Q: What does DD-RSH-CAM give for K on Al's site in Al7BN8 (Cm) (an ordered alloy, on the 4b site with 4 N neighbours at a mean 1.90 Å) (remark: a lower state may be missing)?
A: The emission FWHM at 300 K for electron capture in charge state -1 is 0.67 eV.

Q: What does DD-RSH-CAM give for the W(Hf) defect in zircon-type HfSiO₄?
A: The FWHM at 300 K of the luminescence from hole capture by a centre of charge 0 is 0.81 eV.

Q: What does HSE06 give for interstitial Fe in Pb2ZrTiO6 (R3m) (remark: a lower state may be missing; this method missed its lab check on levels)?
A: The emission FWHM at 300 K for electron capture in charge state +3 is 0.78 eV.

Q: What does DD-RSH-CAM give for the Au(Mo) defect in molybdite (MoO₃)?
A: The emission FWHM at 300 K for electron capture in charge state +1 is 0.67 eV.